DFT results

With r2SCAN+D3(BJ), we obtain for C2H6Cl5SeTa (#36) an enthalpy of formation of -0.78 eV/atom.
Calculations on Ru9Al (#187) with DFT (r2SCAN) yield a density of states within about 0.2 eV of the Fermi energy of 0.767 states/eV per atom.
Calculations on MgTiGa2 (#123) with TM yield a density of states within about 0.2 eV of the Fermi energy of 0.358 states/eV per atom and an average v_F of 5.447 10⁵ m/s.
With DD-r2SCANH, we obtain for Cu2CdSiS4 (#121) a calculated E_g (direct) of 2.341 eV and a median photon energy of the optical transitions of 6.888 eV. When Cu2CdSiS4 (orthorhombic, Pmn21) is measured, the band gap is 2.45 eV.
With PBEsol+DMFT, we obtain for MnFePtNi5 (#38) (+2% uniaxial strain along [100]) a calculated energy band gap of 0.00 eV.
Calculations on BaIrPtO6 (#149) (+0.5% biaxial strain in the (0001) plane) with OFR2 yield a density of states within about 0.2 eV of the Fermi energy of 0.415 states/eV per atom, a spin polarization near the Fermi level of -5.07 %, a largest local spin magnetic moment μ_spin of 1.121 μ_B, an elastic strain energy of 0.576 meV/atom and an avg. in-plane stress (+ = tension) of 0.992 GPa.
With DFT (r2SCAN), we obtain for Ga5N4P (#119) a volume per atom of 12.9 Å3/atom.
With PET-MAD-S 1.6 (machine-learned potential), we obtain for Rb2MgGeS4 (#121) an enthalpy of formation of -1.24 eV/atom.
Calculations on Hf2Ta2S5Se3 (#156) (at 1.5 GPa) with DFT (r2SCAN) yield a density of states within about 0.4 eV of the Fermi energy of 0.328 states/eV per atom.
Calculations on In3BP4 (#44) (+2.4% biaxial strain in the (001) plane) with DFT (r2SCAN) yield a density of states within about 0.2 eV of the Fermi energy of 0.041 states/eV per atom, an elastic strain energy of 6.718 meV/atom and an avg. in-plane stress (+ = tension) of 1.932 GPa.
Calculations on WTiS4 (#8) with r2SCAN+rVV10 yield a density of states within about 0.2 eV of the Fermi energy of 0.465 states/eV per atom.
With DFT (PBEsol), we obtain for CuAg6 (R-3m) (at 10 GPa) a volume per atom of 15.0 Å3/atom.